According to Stillinger-Weber (force field), Cd<sub>3</sub>SeTe<sub>3</sub>Zn (space group R3m) (1.5 GPa) has a mean atomic volume of 30.0 A^3/atom.

At the PBEsol level, B<sub>3</sub>In<sub>3</sub>Sc (space group R3m) (+3% equibiaxial strain in (0001)) shows a mean atomic volume of 21.0 A^3/atom.